Calculations on MoAsTe2 (P-3m1) with r2SCAN+rVV10 yield a bulk modulus of 36 GPa.